formula; symmetry; theory; remark; result
Ti2Ni2Ga; P4_2/mnm; r2SCAN meta-GGA; -; "nearest-neighbour spacing d(Ni–Ni) 2.42 Å; shortest Ti–Ni bond length 2.42 Å; shortest Ni–Ga bond length 2.62 Å"
Zr2TiSn; P4/mmm; r2SCAN meta-GGA; With all its spins parallel, the crystal lies 36 meV per spin above this order in r2SCAN, which is far less than in the model. So its spins don't follow the model, and none of these values can be relied on; average titanium spin moment with its induced spin polarisation included 2.24 μB
SrMg2GaSi; I4mm; r2SCAN meta-GGA; -; heat of formation -0.41 eV/atom
Li2MgHg3; P4/mmm; r2SCAN meta-GGA; -; "per-atom electron population of the occupied Hg(5d) states 10; DOS-weighted average of E − EF over occupied Hg 5d states -7.78 eV"
LiAgPtCl6; P-31c; r2SCAN shifted to the HSE06 gap; -; "computed absorption onset relative to the band gap 0.14 eV; threshold energy for direct absorption of 10 per micrometer 2.73 eV; α_dir(589 nm) 0.00 per μm; η_max of an ideal 0.5 μm thick solar cell (direct transitions only) 9.5 %"
Pd3Ag2S; P4132; r2SCAN meta-GGA; -; "absorption cross section per unit volume of a small sphere in water from 400 to 700 nm 16 μm²/μm³; absorption cross section per unit volume of a small sphere in water from 700 to 1350 nm 6.5 μm²/μm³"
Sc4Ag3Au2; P-3m1; r2SCAN meta-GGA; -; "per-atom electron population of the occupied Sc(3d) states 1.9; DOS-weighted average of E − EF over occupied Sc 3d states -2.02 eV; per-atom electron population of the occupied Ag(4d) states 9.8; DOS-weighted average of E − EF over occupied Ag 4d states -5.11 eV; per-atom electron population of the occupied Au(5d) states 9.6; DOS-weighted average of E − EF over occupied Au 5d states -5.35 eV"
Na4BaSi2Se6; C2; HSE06 hybrid DFT; -; computed energy gap 3.55 eV
Sr2ZnGe2; C2/m; r2SCAN meta-GGA; -; "absorption cross section per unit volume of a small sphere in water from 400 to 700 nm 9.8 μm²/μm³; absorption cross section per unit volume of a small sphere in water from 700 to 1350 nm 3.1 μm²/μm³"
Tl2GeBrCl3; I4mm; r2SCAN+rVV10; -; "shortest Ge–Cl bond length 2.54 Å; shortest Ge–Br bond length 2.89 Å; shortest Tl–Br bond length 3.10 Å; shortest Tl–Cl bond length 3.11 Å"
Y2FePt3Ge4; P-4m2; r2SCAN meta-GGA; -; net magnetization 0.00 Bohr magnetons per atom
BaCo2(PO4)2; R-3; r2SCAN+U; -; K0 79 GPa
FePt6Cu5; Immm; r2SCAN meta-GGA; -; "Vzz(Fe) -2.25 ×10²¹ V/m²; asymmetry parameter η of the Fe EFG tensor 0.15"
C5H11N2O5P; P-1; r2SCAN+rVV10; -; "me* at 9° from a 3.2 mₑ; conduction-band effective mass 12° off the ac-plane normal 5.2 mₑ; electron effective mass in a direction tilted 2 degrees from the perpendicular to the ab plane 43 mₑ"
Sb2Se; P21/m; r2SCAN+rVV10; -; ρλ product along the least favorable axis 500 ×10⁻¹⁶ Ω m²
SrSnSe2; Pmc2_1; r2SCAN+rVV10; -; "shear modulus 23.5 GPa; Young modulus 58.6 GPa; Poisson's ratio 0.25; volumetric mass density 5.44 g cm⁻³; incompressibility K 38.0 GPa; universal anisotropy factor AU 1.3"
Lu3Ni8Al; P6_3/mmc; r2SCAN meta-GGA; -; "imaginary part of the dielectric constant due to interband transitions at 0.5 eV 95; imaginary part of the dielectric constant due to interband transitions at 0.75 eV 72; imaginary part of the dielectric constant due to interband transitions at 1 eV 48; imaginary part of the dielectric constant due to interband transitions at 1.25 eV 34; imaginary part of the dielectric constant due to interband transitions at 1.5 eV 29; imaginary part of the dielectric constant due to interband transitions at 2 eV 21"
Mg3RhAg; Cmcm; r2SCAN meta-GGA; -; "R at λ = 450 nm 54 %; R at λ = 550 nm 51 %; R at λ = 633 nm 61 %; R at λ = 650 nm 63 %"
Ca4AgAu3; Pmm2; r2SCAN meta-GGA; -; "plasma frequency ωp 4.54 eV; root mean square (RMS) electron velocity on the Fermi surface 5.58 ×10⁵ m/s; interconnect figure of merit ρλ 15.4 ×10⁻¹⁶ Ω m²; ωp,min 3.93 eV; maximum plasma energy ħω_p 5.42 eV; ρ0λ along the best axis 11.3 ×10⁻¹⁶ Ω m²"
Fe6V12O35; P1; r2SCAN+U; -; "E above hull 3 meV per atom; volumetric mass density 4.08 g cm⁻³"
SrLaGaGe; Amm2; r2SCAN meta-GGA; -; ρλ product along the least favorable axis 73.7 ×10⁻¹⁶ Ω m²
Rh6PdPt2; P4_2/mnm; r2SCAN meta-GGA; -; "average Bader charge of Rh 0.10 e; average Bader charge of Pd -0.01 e; average Bader charge of Pt -0.30 e"
Sr2PbF8; Cm; r2SCAN shifted to the HSE06 gap; -; "static index of refraction (electronic only) 1.61; electronic contribution to the dielectric constant 2.58; index of refraction at 589 nm 1.63; zero-frequency electronic birefringence Δn(0) 0.043; optical birefringence at 589 nm 0.052; Abbe no. 38"
BaLaAs2Se6; P2_1/c; r2SCAN+rVV10; -; "per-atom electron population of the occupied Ba(5p) states 6.0; DOS-weighted average of E − E_VBM over occupied Ba 5p states -12.94 eV; per-atom electron population of the occupied La(5d) states 1.8; per-atom electron population of the occupied La(4f) states 0.2; DOS-weighted average of E − E_VBM over occupied La 4f states -1.66 eV; per-atom electron population of the occupied As(4s) states 1.8"